Compound & Space group & Case & Functional & Remark & Result \\
\hline
reaction CF* → C* + F* on Ru(0001) precovered with 3.9 CN per nm² & - & 1.02 nm² cell & rev-vdW-DF2 & this method missed its lab check on clean surfaces' barriers & activation energy (E$_{a}$) relative to the adsorbed reactant state 1.19 eV; E$_{a}$,rev (from separately adsorbed products) 1.05 eV; TS energy shift, covered minus clean surface, gas-referenced 0.50 eV \\
Si(100)-(2×1) surface with one NH$_{2}$ and one H per dimer (all NH$_{2}$ on the same side of the dimer row) & - & etch step (*Si)2(*SiH)Si(NH2) + HF(g) → (*Si)(*SiH)SiF(NH2) + *SiH (HF breaking the Si-Si back bond), 1.18 nm² cell & rev-vdW-DF2//r2SCAN+rVV10 & not checked against measurements & adsorption energy E$_{ads}$ before reaction (negative = exothermic) -0.78 eV; reaction energy from separated reactants to product -0.64 eV; net energy change from non-interacting reactants to product at the preferred site among those tested -0.81 eV \\
the aqueous cleavage of the Ge-Si bond of Ge(SiH3)(OH)2-SiH3 (a cluster model of SiGe) by water & - & 4 further explicit waters, in pure water, associative path & LC-ωPBE-D3(BJ)/SMD//B3LYP-D4 & this method missed its lab check & free energy of the pre-reaction complex with respect to the isolated reactants at 25 °C 17.1 kJ mol⁻¹; Gibbs free energy at 25 °C of adduct intermediate Int1 referenced to the infinitely separated reactants 90.8 kJ mol⁻¹; G$_{rel}$(TS2) at 25 °C (Ge–Si bond rupture, isolated reactants = 0) 163.3 kJ mol⁻¹; second-intermediate free energy referenced to the free reactants (bond broken, entering group bonded to the centre, 25 °C) 160.2 kJ mol⁻¹; ΔG‡ for H transfer via TS3 measured from the separated reactants at 25 °C 163.7 kJ mol⁻¹; ΔG of the product complex vs. separated reactants (25 °C) -7.3 kJ mol⁻¹ \\
monoclinic HfO2 & P21/c & Nb on Hf's site next to Sn on Hf's site, in its lowest form at each charge & DD-r2SCAN & the supercell may bias an open shell's anisotropy; not checked against measurements & P$_{min}$ (q = -2, E$_{F}$ at VBM), lowest principal value of the elastic dipole tensor P$_{ij}$ (P > 0 for expansion) 13.2 eV; middle principal elastic dipole moment at charge -2, Fermi level at VBM (sign convention: positive expands the crystal) 15.4 eV; maximum eigenvalue of the elastic dipole tensor P$_{ij}$ for q = -2 and E$_{F}$ = E$_{VBM}$ (positive = expansive) 25.7 eV \\
4H-silicon carbide & - & Ru$_\text{i}$ center, net spin 0 μB at charge +2 and 1 μB at charge +1 & r2SCAN + one-dimensional multiphonon theory with HSE06 coupling & the carrier changes its orbital on the way; from an extrapolated curve; other routes probably dominate; such values missed their lab check badly, and real capture can be far faster & direct non-radiative multiphonon capture cross-section for electrons at 300 K, defect initially in charge state +2 1.6e-15 cm² \\
B1 CaO with 4 substitutional Zn on the Ca sublattice per 16-formula-unit supercell & - & one quasi-random cell, stress-free, space group Cm & DFT (LDA) & not checked against measurements; functionals give different space groups & computed band gap 3.2 eV \\
β-Si$_{3}$N$_{4}$(0001) surface terminated with 6.0 NH$_{2}$ and 6.0 NH per nm² & - & band of the rock of NH2 bonded to Si (mixed with the Si-N stretch of NH2 bonded to Si; the higher in wavenumber of 2 such; 4 modes per cell) at the reacting site after the step N-H* + MoF6 → N-MoF5* + HF, 1.5 nm² cell & r2SCAN+rVV10 & such values missed their lab check in r2SCAN+rVV10; other bonds also changed, which the equation doesn't show; the product may have lower forms & harmonic vibrational frequency (intensity-weighted average) 897 cm-1 \\
ZB gallium(III) arsenide & - & H$_\text{i}$-As$_\text{Ga}$ associate, net spin 1 μB at charge 0 and 0 μB at charge -1 & DFT-HSE06 & one charge is never the lowest (negative U); such barriers missed their lab check, and real ones can be far lower & classical activation energy for electron capture at charge 0, from the CC diagram 0.06 eV; Marcus barrier for electron capture in charge state 0 0.06 eV; Marcus hole-capture barrier, q = -1 2.22 eV \\
α-cristobalite SiO2(101) with 4.9 single silanols per nm² & - & band of the umbrella of CH3 bonded to Si (3 modes per cell) at the reacting site before the step O-SiMe3* + AlMe2(OiPr) → O-AlMe(OiPr)* + SiMe4 (earlier: SiMe3(NMe2) binds at O-H and loses NMe2 as HNMe2), 1.6 nm² cell & r2SCAN+rVV10 & such values missed their lab check in r2SCAN+rVV10 & ν̃_harm of the band's lowest-wavenumber component 1268 cm-1; position of the band's highest-lying mode in the harmonic approximation 1279 cm-1 \\
the aqueous cleavage of the Si-Ge bond of SiH2(GeH3)-GeH3 (a cluster model of SiGe) by water & - & no further explicit waters, etchant at 1 mol/L, direct path with no adduct & LC-ωPBE-D3(BJ)/SMD//B3LYP-D4 & this method missed its lab check; the change with temperature is unreliable; ωB97M-V's barriers for Ge and SiGe are far above those from measured etch rates & decadic logarithm of the Eyring–Polanyi rate per bond in s⁻¹ at 80 °C in neat water -14.5; decadic logarithm of the Eyring–Polanyi rate per bond in s⁻¹ at 160 °C in neat water -10.2 \\
bare cubic TaN(100), distorted & - & Si atom (in SiH2; bonded to 2 H, and to N of the surface) of reacted SiH3Cl (split into SiH2 (on N and Ta), H (on Ta) and Cl (on Ta)), coverage 0.65 per nm² & r2SCAN ΔSCF on r2SCAN+rVV10 geometries & not checked against measurements; the thin slab distorts; the surface is metastable, as it has a lower form; the slab is probably too thin, so it may be 0.4 eV off; other products may be lower & vacuum-referenced Si 2p3/2 BE shift (adsorbate-free substrate's work function added) from the gas-phase SiH$_{3}$Cl value for Si with bonds to 3 H and Cl -4.23 eV; initial-state part of the Si 2p3/2 shift (relative to Si bonded to 3 H and Cl in gaseous SiH3Cl, after adding the adsorbate-free surface's work function) -1.19 eV; final-state (screening) part of the Si 2p3/2 shift (relative to Si bonded to 3 H and Cl in gaseous SiH3Cl, after adding the adsorbate-free surface's work function) -3.04 eV \\
Sb-substituted In$_{2}$O$_{3}$ (Ia-3, 3.12% of In atoms replaced, dopant density 9.5×10²⁰ cm⁻³) & - & periodic array of neutral dopants, site beside 6 O, at the undoped r2SCAN lattice, site symmetry -3, no spin-orbit coupling & TASK on r2SCAN geometries & not checked against measurements; another form is close in energy, and other methods may prefer it & number of conduction-band electrons per donor 2 \\
diamond (carbon) & - & Zr$_\text{C}$ center, in its lowest form at each charge & DFT-r2SCAN & - & relaxation volume ΔV$_{rel}$ of the 0 charge state 16.3 Å³; rate of change of formation energy with (001) in-plane biaxial tensile strain at charge 0 -820 meV/%; rate of change of the formation energy with uniaxial-stress tensile strain along [110], q = 0, lowest value over orientations -522 meV/%; rate of change of the formation energy with uniaxial-stress tensile strain along [110], q = 0, highest value over orientations -287 meV/% \\
added rhodium atom in sp²-hybridized amorphous BN & - & Fermi level at mid-gap & PBEsol on r2SCAN geometries & not checked against measurements; the glass is a bond-switching model; no lower charge was tried & lowest-energy charge state -1 e \\
PF$_{3}$(ads) → PF$_{2}$(ads) + F(ads) on the Rh(100) surface & - & - & RPBE//rev-vdW-DF2 & - & activation energy (E$_{a}$) relative to the adsorbed reactant state 1.09 eV; apparent activation energy relative to the gas-phase reactant -0.17 eV \\
Sn adatom on bare NiAl(110) & - & unreacted with the surface & RPBE & the same calculation in r2SCAN+rVV10 missed its lab check & energy gain on adsorption of an isolated atom, E(slab) + E(free atom) − E(adatom/slab) 3.13 eV \\
clean rhenium (0001) surface & - & ordered monolayer of the carboxylic acid C19H38O2 (R-COOH → RCOO* + ½ H2, R = octadecyl), 3.81 molecules per nm², 1 per cell & r2SCAN+rVV10 on rev-vdW-DF2 geometries & this kind of calculation missed its lab check; such changes were mostly too negative & Φ$_{coated}$ − Φ$_{uncoated}$ -1.83 eV \\
product complex of the gas-phase protolysis RuCp2 + CH3SH → Ru(CH3S)Cp + CpH & - & singlet & PW6B95-D3(BJ)//ωB97X-D3(BJ) & not checked against measurements & H$_{rel}$ (298 K, separated reactants as zero) 79.3 kJ mol⁻¹ \\
ligand-transfer intermediate in the gas-phase reaction HfH$_{2}$(CH$_{3}$O)$_{2}$ + BH$_{3}$ → HfH$_{3}$(CH$_{3}$O) + BH$_{2}$OCH$_{3}$ & - & singlet, with both the old and the new bonds & ωB97X-D3(BJ) & - & entropy relative to the separated reactants at 298 K and 1 bar -177.4 J/(mol K); length of the additional Hf-B bond between the two reactants 2.39 angstrom; bond order (Mayer) of the additional Hf···B bonding interaction between the reactants 0.29; length of the additional Hf-H bond between the two reactants 2.24 angstrom; bond order (Mayer) of the additional Hf···H bonding interaction between the reactants 0.21; Hirshfeld partial charge summed over the first reactant's atoms 0.14 e \\
o-Hf$_{0.5}$Zr$_{0.5}$O$_{2}$(100) on a-SiO$_{2}$ & - & Hf atom (bonded to 6 O at 1.92 to 2.62 Å; 2.4 Å from the defect's centre; 1.3 Å into the orthorhombic Hf0.5Zr0.5O2 from the interface) at an O vacancy (charge -2; 3.0 Å into the orthorhombic Hf0.5Zr0.5O2 from the interface) in a stack & HSE06 ΔSCF & atoms' shifts narrowly missed their lab check; one small model of the interface; the alloy is an ordered stand-in; the frozen core made Hf's shifts 21% too large in test molecules & Hf 4f core-level shift (CLS) referenced to the same atom in the defect-free cell -1.50 eV \\
a-Ga$_{2}$O$_{3}$ & - & O atom (bonded to 3 Ga at 1.79 to 1.94 Å), defect-free, quenched sample 8 & r2SCAN with semicore states & such values missed their lab check; a learned potential made the glass & C_Q(¹⁷O) 4.78 MHz \\
the reaction Ir(CH2CHCHCH2)(Cp)* → Ir(Cp)* + CH2CHCHCH2* on Ir(211) precovered with 5.5 H per nm² & - & 1.82 nm² cell & rev-vdW-DF2 & - & d(Ir–C) at the transition state for the bond being cleaved 2.48 angstrom; ν‡ (magnitude of the imaginary frequency, fixed slab) 99 cm-1; net atomic Bader charges summed over the adsorbate in the transition state 0.27 e; ZPE difference between transition state and initial state -0.03 eV \\
wurtzite GaN & P63mc & interstitial Ag, charge +2, spin 1/2, about Cs symmetry, nucleus: Ga with 4 N at 1.88 to 2.03 Å and 1 Ag at 2.53 Å, 4.24 Å from the atom with the most spin, mean of 2 alike & r2SCAN on HSE06 geometries & the isotropic part lacks core polarization; in a test radical the isotropic part was over 25% off the all-electron value & ⁶⁹Ga isotropic hyperfine coupling -10.9 MHz; ⁶⁹Ga anisotropic hyperfine parameter b (A∥ = a + 2b) 0.68 MHz \\
GaAlAs$_{2}$ (space group P-4m2) with 12.5% of the Al atoms replaced by Mg (1.4×10²¹ cm⁻³) & - & ordered alloy, periodic array of neutral dopants, at the undoped r2SCAN lattice, no spin-orbit coupling & HSE06 on r2SCAN geometries & not checked against measurements & Fermi level position below the valence band maximum 0.257 eV; depth of the Fermi level below the CBM 2.023 eV \\